Simulation summary

atom of cadmium dislodged from its site in an AlP lattice held at +0.2% strain | GGA-PBEsol | Frenkel pair formation energy: 4.73 eV
Ga knocked out of Si at +1.5% strain | GGA-PBEsol | Frenkel pair formation energy: 4.89 eV | pair relaxation volume ΔV_rel: -14.6 Å3
tin ejected from its site in the germanium lattice at a strain of +1.5% | GGA-PBEsol | Frenkel pair formation energy: 4.44 eV | pair relaxation volume ΔV_rel: -3.31 Å3
InP with one Tl atom knocked off its site | GGA-PBEsol | Frenkel pair formation energy: 4.74 eV | pair relaxation volume ΔV_rel: -7.65 Å3
atom of cadmium dislodged from its site in a GaP lattice held at −2% strain | GGA-PBEsol | Frenkel pair formation energy: 4.33 eV
atom of gallium dislodged from its site in a GaP lattice held at +0.2% strain | GGA-PBEsol | Frenkel pair formation energy: 5.41 eV | pair relaxation volume ΔV_rel: -1.11 Å3
atom of cadmium dislodged from its site in a GaAs lattice held at −2% strain | GGA-PBEsol | Frenkel pair formation energy: 3.25 eV
AlAs with one Cd atom knocked off its site | GGA-PBEsol | Frenkel pair formation energy: 3.82 eV | pair relaxation volume ΔV_rel: -7.61 Å3